{"compound": "the reactant complex of the gas-phase ligand exchange Rh(CH3)F5 + Al(CH3)3 → Rh(CH3)2F4 + Al(CH3)2F", "system": "quartet", "method": "ωB97X-D3(BJ)", "additional inter-reactant F–Al bond distance [Å]": 1.95, "Mayer bond order of the extra fluorine–aluminum bond connecting the two reactant fragments": 0.39, "Hirshfeld fragment charge (first reactant) [e]": -0.12, "net spin population on the first reactant fragment": 2.01}